Calculated properties

[r2SCAN meta-GGA] orthorhombic Ac1 N1 O1 Yb1 in Pca21: electric field gradient (EFG) Vzz at nitrogen nuclei = -1.13 ×10²¹ V/m², η of the EFG at N = 0.14, N quadrupolar coupling magnitude = 0.557 MHz, N NQR frequency ν_NQR (highest line) = 0.438 MHz
[r2SCAN meta-GGA] orthorhombic Mo5 Nb6 Pd1 in Immm: electric field gradient (EFG) Vzz at palladium nuclei = 1.62 ×10²¹ V/m², η of the EFG at Pd = 0.06, Pd quadrupolar coupling magnitude = 25.9 MHz, Pd NQR frequency ν_NQR (highest line) = 7.76 MHz
[r²SCAN+rVV10] orthorhombic Ba1 Cu2 Hf1 Se4 in I222: electric field gradient (EFG) Vzz at barium nuclei = 5.30 ×10²¹ V/m², η of the EFG at Ba = 0.38, Ba quadrupolar coupling magnitude = 30.2 MHz, Ba NQR frequency ν_NQR (highest line) = 15.5 MHz, electric field gradient (EFG) Vzz at copper nuclei = -7.25 ×10²¹ V/m², η of the EFG at Cu = 0.08
[r²SCAN+rVV10] tetragonal Bi1 Pd1 Sr1 in I41md: electric field gradient (EFG) Vzz at strontium nuclei = -1.26 ×10²¹ V/m², η of the EFG at Sr = 0.31, Sr quadrupolar coupling magnitude = 9.31 MHz, Sr NQR frequency ν_NQR (highest line) = 1.54 MHz, electric field gradient (EFG) Vzz at palladium nuclei = 8.36 ×10²¹ V/m², η of the EFG at Pd = 0.04
[r²SCAN+rVV10] SrPdSb3 in Pbcm: electric field gradient (EFG) Vzz at strontium nuclei = 1.38 ×10²¹ V/m², η of the EFG at Sr = 0.18, Sr quadrupolar coupling magnitude = 10.2 MHz, Sr NQR frequency ν_NQR (highest line) = 1.69 MHz, electric field gradient (EFG) Vzz at palladium nuclei = 3.04 ×10²¹ V/m², η of the EFG at Pd = 0.68
[r2SCAN meta-GGA] orthorhombic Nb14 Pd1 Ta1 in Cmmm: electric field gradient (EFG) Vzz at tantalum nuclei = 26.2 ×10²¹ V/m², η of the EFG at Ta = 0.25, Ta quadrupolar coupling magnitude = 2006 MHz, Ta NQR frequency ν_NQR (highest line) = 427 MHz, electric field gradient (EFG) Vzz at palladium nuclei = 3.18 ×10²¹ V/m², η of the EFG at Pd = 0.30
[r2SCAN meta-GGA] orthorhombic Ba2 In5 Pd4 in Fmmm: electric field gradient (EFG) Vzz at barium nuclei = 7.33 ×10²¹ V/m², η of the EFG at Ba = 0.83, Ba quadrupolar coupling magnitude = 41.8 MHz, Ba NQR frequency ν_NQR (highest line) = 23.2 MHz, electric field gradient (EFG) Vzz at palladium nuclei = -3.05 ×10²¹ V/m², η of the EFG at Pd = 0.04
[r2SCAN meta-GGA] hexagonal ordered MnTe0.75Se0.25 in P-6m2: electric field gradient (EFG) Vzz at selenium nuclei = -6.49 ×10²¹ V/m², η of the EFG at Se = 0.00